{"compound": "SiO2 on polar 4H-SiC surfaces", "system": "Si atom (bonded to 3 C at 1.86 to 1.88 Å and 1 S at 2.27 Å; bonded to the added S; 0.8 Å into the 4H-SiC from the interface at the Si face (0001) of 4H-SiC) at a Si dangling bond (backed by three C) with added SH (charge +1; spin moment 1 μB; 0.7 Å into the amorphous SiO2 from the interface at the Si face (0001) of 4H-SiC) in a stack", "method": "HSE06 ΔSCF", "remark": "atoms' shifts narrowly missed their lab check; one small model of the interface; the mean of any spin-split line; the frozen core made Si's shifts 12% too large in test molecules", "Si 2p binding energy shift with respect to the same atom without the defect [eV]": 1.54}
{"compound": "bixbyite O3Y2", "system": "(N_O + Si_Y) complex, charge -2, on the Y site with 6 O at 2.25 to 2.33 Å, atom: Si with 1 N at 1.72 Å, 2 O at 1.73 to 1.75 Å and 3 Y at 2.88 to 3.00 Å, part of the defect", "method": "r²SCAN ΔSCF", "remark": "such values missed their lab check; the frozen core may make Si's shifts 10 to 20% too large", "Si 2p BE shift referenced to the silicon-on-yttrium defect with charge +1 [eV]": -2.97, "initial-state Si 2p binding-energy shift with respect to the Si_Y defect with charge +1 [eV]": -2.25, "final-state relaxation contribution to the Si 2p BE shift (reference: Si on the Y sublattice at charge +1) [eV]": -0.72}